a-SiO2 surface at a coverage of 4.1 OH/nm², band of the C-H stretch of CH bonded to two C (5 modes per cell) at the reacting site after the step O-H* + SiPh(OMe)3 → O-SiPh(OMe)2* + MeOH, A_cell = 1.5 nm²
functional: r2SCAN+rVV10
remark: one small patch, and a learned potential made the glass; the product may have lower forms
average bond length for the stretching mode: 1.086 angstrom
bond-parallel Cartesian force constant k∥ between the two bonded atoms: 32.0 eV/Å²

surface-hydroxylated m-HfO2(-111) (2.3 OH_t and 2.3 OH_br per nm²), intact adsorbed O3, adsorbate coverage of 0.76 per nm²
functional: r2SCAN on r2SCAN+rVV10 geometries
ΔE_vac (adsorbate-covered minus adsorbate-free surface): -0.28 eV

F-for-O substitution in amorphous In-Ga oxide with 1 In to every 1 Ga, O site originally coordinated by Ga (2.02 Å) and three In (2.09, 2.17 and 2.33 Å)
functional: HISS
remark: a learned potential made the glass; not checked against measurements; one site in one model
ΔE for filling V_O with ½F2 (q = 0 → +1, EF = E_CBM, negative if favorable): -3.64 eV
ΔE for filling V_O with ½F2 (q = +2 → +1, EF = E_CBM, negative if favorable): -5.80 eV

reaction of the HF2⁻ ion with GeH(SiH3)F-H (a cluster model of SiGe) in water that breaks the Ge-H bond, 1 M etchant, 3 more waters treated explicitly, direct channel with no intermediate adduct, distinct from the lowest-lying path found
functional: ωB97M-V/C-PCM//B3LYP-D4
remark: this method missed its lab check; ωB97M-V's barriers for Ge and SiGe are far above those from measured etch rates
activation free energy at 25 °C (largest rise from the reactants or any earlier minimum): 123.4 kJ/mol

H-terminated Si(100)-(2×1) (one H per dimer atom), band of the Si-H stretch of SiH bonded to three Si (one mode per cell) at the reacting site after the step Si-H* + SiMe3Cl → Si-SiMe3* + HCl, A_cell = 1.2 nm²
functional: r2SCAN+rVV10
remark: the product may have lower forms
average bond length for the stretching mode: 1.490 angstrom
bond-parallel Cartesian force constant k∥ between the two bonded atoms: 16.3 eV/Å²

gaseous BMe3(PH3), name: trimethyl(phosphine)boron
functional: ωB97M-V//ωB97X-D3(BJ)
remark: not checked against measurements; the ion is at best metastable; a dipole-bound anion wouldn't show in this basis
AEA (anion consists of loosely bound fragments): -0.07 eV

breaking of the Ga-As bond in a cluster model of GaAs, Ga(OH)2(H2O)-AsH2, on reaction with H3PO4 in the aqueous phase, 1 further explicit water, etchant at 1 mol/L, a path on which the metal first binds the new group
functional: LC-ωPBE-D3(BJ)/SMD//B3LYP-D4
remark: this method missed its lab check; the metal has fewer neighbors than in many solids, so may react far more easily than its film; the metal may hold too few waters; ωB97M-V's barriers on metals are below measured ones
activation free energy at 25 °C (largest rise from the reactants or any earlier minimum): 49.1 kJ/mol
log₁₀(k_TST/s⁻¹) per bond (25 °C, [etchant] = 1 M): 4.2

the aqueous cleavage of the Ge-Si bond of GeH(OH)2-SiH3 (a cluster model of SiGe) by F⁻, 3 further explicit waters, etchant at 1 mol/L, associative path
functional: ωB97M-V/SMD//B3LYP-D4
remark: this method missed its lab check; ωB97M-V's barriers for Ge and SiGe are far above those from measured etch rates
gas-phase electronic contribution to the activation free energy at 25 °C: -36.4 kJ/mol
solvation contribution to the Gibbs free energy of activation (implicit solvent, 25 °C): 100.4 kJ/mol
ΔZPE term of the free-energy barrier ΔG‡ at 25 °C: 8.3 kJ/mol
thermal enthalpy term in the activation free energy at 25 °C: -3.8 kJ/mol
entropic contribution (−TΔS‡) to the Gibbs free energy of activation at 25 °C: 62.5 kJ/mol

elementary step SiHI2* → SiI2* + H* on the Ru/Si-terminated (110) surface of RuSi in the CsCl structure type
functional: optB88-vdW//rev-vdW-DF2
remark: not checked against measurements
reaction energy with each species adsorbed separately: 0.48 eV

orthorhombic disilicon dinitride oxide (No. 36), O(N) center, charge 0, spin 1/2, about C1 symmetry, nucleus: N with 3 Si at 1.73 to 1.74 Å, 2.67 Å from the atom with the most spin
functional: hybrid DFT (HSE06)
remark: this charge is never the stable one
a_iso(¹⁴N): 8.47 MHz
dipolar hyperfine coupling T of ¹⁴N (A∥ = A_iso + 2T): 2.54 MHz
quadrupolar coupling constant CQ for nitrogen-14: -1.99 MHz
EFG asymmetry (Vxx − Vyy)/Vzz: 0.04
local spin population from Voronoi analysis: 0.057 electrons
l = 0 projected spin population in the atom's PAW sphere: 0.003 electrons

2H-MoSe2 (P63/mmc) containing 2.0×10²¹ cm⁻³ substitutional Cl_Se defects (6.25% of Se sites), bulk layered compound, periodic impurities in the neutral charge state, lattice vectors from r2SCAN+rVV10 before doping, SOC off
functional: r2SCAN on r2SCAN+rVV10 geometries
remark: the same calculation in HSE06 missed its lab check; the sampled k-points may miss some valleys
optical mass m_opt with the donors replaced by host atoms and jellium at the same free-electron count: 0.773 m0
unscreened plasma energy ħω_p of the undoped host at the same electron density in jellium: 1.90 eV

the reaction Ru(acac)2* + O* → Ru(CH3C(O)CHC(CH2)O)(acac)* + OH* on Ru(10-15), acac: acetylacetonate
functional: optB88-vdW//rev-vdW-DF2
remark: the same calculation in rev-vdW-DF2 missed its lab check; the barrier may be too low, as DFT didn't follow the whole path
Ea relative to separately adsorbed reactants: 1.55 eV

amorphous InGaZnO4 quenched at 3 K/ps, O atom (bonded to 1 In, 1 Ga and 2 Zn at 1.92 to 2.31 Å), non-defective cell, melt-quench realization 2
functional: HSE06 on r2SCAN geometries
remark: such values missed their lab check; a learned potential made the glass
¹⁷O C_Q: 1.87 MHz

the gas-phase dissociative electron attachment e⁻ + InMe(O2CH) → InMe⁻ + O2CH
functional: B2GP-PLYP-D3(BJ)//ωB97X-D3(BJ)
remark: not checked against measurements
thermochemical threshold Eth(0 K): 2.99 eV

gaseous Co(CO)4, name: tetracarbonylcobalt
functional: binary-encounter-Bethe (BEB) theory on Hartree-Fock orbitals with an ωB97M-V threshold
remark: not checked against measurements; Hartree-Fock's electronic state may differ from DFT's
maximum of the total ionization cross section σ_ion(E) for electron collisions: 12.4 Å²
electron energy E_max at peak ionization cross section: 106 eV

a 5-layer stack of BN in Ab Ba Ac Ca Ac stacking, sites lettered from the bottom, anions in capitals
functional: r2SCAN+rVV10
remark: not checked against measurements
interlayer binding energy Eb per interface: 21.40 meV/Å^2
potential step ΔV (upper minus lower vacuum): 125.2 mV
out-of-plane 2D polarization (positive upward): 1.109 pC/m

Re single atom + V_S(top) + V_S(bottom), same column, in free-standing 1H-WS2 monolayer, adsorption site, 79-atom periodic sheet
functional: r2SCAN+rVV10
E_HOMO vs. vacuum level on the side with the atom: -5.33 eV
energy of the lowest unoccupied state referenced to the atom-side vacuum level: -4.20 eV

the aqueous half-reaction [SeO4]²⁻ + 2 H⁺ + 2 e⁻ ⇌ [SeO3]²⁻ + H2O
functional: r2SCAN-D4/SMD//B3LYP-D4 with no outer waters
remark: the same calculation in ωB97M-V/SMD missed its lab check; the method's mean absolute error on like measurements is 0.26 V
standard reduction potential vs. SHE: 0.52 V

the reaction Al(N(CH3)2)2(iPr-amd)* → Al(N(CH3)2)2* + iPr-amd* on Al/Ni-terminated NiAl(110), iPr-amd: N,N'-diisopropylacetamidinate
functional: r2SCAN+rVV10//rev-vdW-DF2
remark: this method puts whole depositions too far uphill
reaction energy with each species adsorbed separately: -0.13 eV

CH2C(C)CH2/ε-TaN(10-11) (N-terminated surface)
functional: optB88-vdW//rev-vdW-DF2
remark: the same calculation in rev-vdW-DF2 missed its lab check
reaction energy of formation from gaseous CH4 and gaseous H2: 3.14 eV

gas-phase reaction SiMe3(NMe2) + HF → SiMe2F(NMe2) + CH4
functional: transition-state theory on r2SCAN-D4//PBE0-D3(BJ)
remark: not checked against measurements; the barrier from the reactants' complex may be much higher
log10(k_obs/s⁻¹) under pseudo-first-order conditions, 100 Pa co-reactant, 200 °C: -10.3
log10(k_obs/s⁻¹) under pseudo-first-order conditions, 100 Pa co-reactant, 300 °C: -8.1
log10(k_obs/s⁻¹) under pseudo-first-order conditions, 100 Pa co-reactant, 400 °C: -6.6

rock-salt titanium mononitride (No. 225), O(i) migration, path: the lowest for long-range travel
functional: DFT (PBEsol)
remark: not checked against measurements
minimum eigenvalue of ΔPij = Pij(saddle) − ⟨Pij(ground state)⟩, averaged over orientations, P being the elastic dipole tensor (positive for expansion): -0.1 eV
middle eigenvalue of ΔP = P_saddle − ⟨P_ground state⟩, with ⟨ ⟩ the average over orientations (positive for lattice expansion): -0.1 eV
largest principal value of the saddle-point elastic dipole tensor relative to the orientationally averaged ground-state dipole tensor (positive for lattice expansion): 3.8 eV

gaseous ZnF
functional: PBE0-D3(BJ)
distance from the central Zn to the ligand F atom: 1.776 angstrom
IAO partial charge of the central Zn atom: 0.84 e
atoms-in-molecules (AIM) charge of the central Zn atom: 0.71 e

atomic oxygen on Rh(111), least strongly bound atom of the O adlayer (10.6 nm⁻², 6 per cell), lowest-energy site, other adatoms remaining on the surface
functional: rev-vdW-DF2
O height above the topmost atoms of the clean surface: 1.36 angstrom
distance between O and the closest Rh atom: 1.99 angstrom
distance between O and its nearest O neighbour in the adsorbed layer: 2.88 angstrom
q_Bader(O): -0.66 e